r2SCAN+rVV10 run on triclinic C8H10BaN4O8 (P-1) finished: elastic constant (C44) = 26.8 GPa, elastic constant (C55) = 19.6 GPa, elastic constant (C66) = 11.2 GPa, elastic constant (C14) = -2.0 GPa, elastic constant (C15) = 2.8 GPa, elastic constant (C16) = -0.6 GPa
r²SCAN run on PtRu2O6 (P-3m1) finished: elastic constant (C11) = 374 GPa, elastic constant (C12) = 156 GPa, elastic constant (C13) = 124 GPa, elastic constant (C33) = 188 GPa, elastic constant (C44) = 100 GPa, elastic constant (C14) = 0.5 GPa
r²SCAN run on monoclinic La8Co3Ru (Cm) finished: elastic constant (C11) = 47.3 GPa, elastic constant (C12) = 21.5 GPa, elastic constant (C13) = 20.0 GPa, elastic constant (C22) = 52.5 GPa, elastic constant (C23) = 19.1 GPa, elastic constant (C33) = 53.4 GPa
r²SCAN run on AgZn2WO6 (C2/m) finished: elastic constant (C11) = 243 GPa, elastic constant (C12) = 126 GPa, elastic constant (C13) = 104 GPa, elastic constant (C22) = 267 GPa, elastic constant (C23) = 82.5 GPa, elastic constant (C33) = 155 GPa